First-principles data

r2SCAN with HSE06 band edges gives the point defect $\mathrm{O_{i}}$ in In$_{7}$GaO$_{12}$ (space group C2/c) (at the defect's most favorable μ limit) (remark: further charges may be stable) a formation energy at the VBM for charge state +2 of 1.40 eV, a formation energy at the VBM for charge state +1 of 1.90 eV, a formation energy at the VBM for charge state 0 of 2.77 eV, a formation energy at the VBM for charge state -1 of 5.19 eV and a formation energy at the VBM for charge state -2 of 7.51 eV.

DFT-r2SCAN predicts that the (100) AgAsSeS surface (space group Pm) (terminated by S over As) has a vacuum work function of 5.4 eV.

DFT-r2SCAN predicts that the (0001) discandium carbide surface (space group P-3m1) (terminated by Sc over C) has a displacement of surface scandium atoms away from the middle of the slab of -0.14 angstrom.

r2SCAN with HSE06 band edges gives the point defect $\mathrm{Zr_{Bi}}$ in bismuth(III) selenite (space group P2$_{1}$/c) (lattice site 4e (0.33, 0.13, 0.69), growth environment where the defect forms most readily) (remark: further charges may be stable) a formation energy at the VBM for charge state +1 of -1.28 eV.

DFT-r2SCAN predicts that the (10-14) 15R-zinc(II) sulfide surface (terminated by Zn over S and, on the other side, terminated by Zn over Zn and S) has a surface energy γ̄ (mean of top and bottom surfaces) of 0.72 J m-2, a bulk CBM minus lowest unoccupied surface-state energy of 0.72 eV and a half the trace of the mean surface stress tensor (tensile positive) of 0.4 N/m.

DFT-r2SCAN gives the (110) cubic zirconium oxide sulfide surface (terminated by S over ZrOS) a direction-averaged surface stress (tensile positive) of 1.0 N/m.

r2SCAN+rVV10 gives Ce$_{2}$OBr$_{3}$ (space group C2/m) a total magnetic moment per atom of 0.2 Bohr magnetons per atom.

r2SCAN+rVV10 predicts that the (100) surface of La3AlO (space group Pm-3m) (ending in LaAl over La2O) has a vacuum work function of 2.6 eV.

r2SCAN+rVV10 predicts that the (021) Y$_{5}$Fe$_{2}$Te$_{2}$ surface (space group Cmcm) (terminated by Y over Y and YTe) has a sphere-integrated magnetisation of the outermost iron atoms of 2.26 Bohr magnetons.

DFT-r2SCAN gives dilute-limit Mn incorporation in LaNiSn (space group Pnma) (remark: it replaces Ni) a heat of solution ΔH$_{sol}$ at the solubility limit of 0.96 eV, a solute misfit volume of 8.9 Å³ per solute atom and a μ$_{solute}$ of 3.9 Bohr magnetons.

DFT-r2SCAN gives a random alloy of Ga1.25Sc0.75O3 (space group C2/m) a mean separation between nearest-neighbor gallium and oxygen atoms of 1.96 angstrom and a mean separation between nearest-neighbor scandium and oxygen atoms of 2.07 angstrom.

DFT-r2SCAN gives the (031) Hf$_{2}$TiIr$_{2}$In$_{3}$ surface (space group Amm2) (terminated by Ir over Ir and Hf) a vacuum work function of 4.7 eV.